Compound & Case & Theory & Remark & Result \\
\hline
reaction Ti(CH3CH(CH3)O)(CH3C(CH3)O)* → Ti(CH3CH(CH3)O)* + CH3C(CH3)O* on Si-terminated C49-TiSi2(021) (axes a < c < b) & - & rev-vdW-DF2 & this method missed its lab check; the surface itself rearranges & transition-state energy relative to the adsorbed reactant 1.06 eV \\
the reaction AlH2(iPr-amd)* → AlH(iPr-amd)* + H* on Co(0001) & iPr-amd: N,N'-diisopropylacetamidinate & r2SCAN+rVV10//rev-vdW-DF2 & the same calculation in rev-vdW-DF2 missed its lab check; its magnetic state may differ from rev-vdW-DF2's; the top lies below the separated reactants or products & transition-state energy relative to the adsorbed reactant 0.02 eV; apparent activation barrier, referenced to the gas-phase reactant -2.35 eV \\